| Crystal | Symmetry | Theory | Remark | Directional harmonic mean hole mass ⟨1/mh*⟩⁻¹ [m0] |
|---|---|---|---|---|
| Cs4Rb4Te3Se | I4mm | PBEsol | doubtful | 2.604 |
| HgZnO2 | R-3m | r2SCAN+D3(BJ) | doubtful | 1.258 |
| RbKBi2O4 | C2 | r²SCAN | - | 1.416 |
| Rb2PdH4 | I4/mmm | HSE06 | doubtful | 8.105 |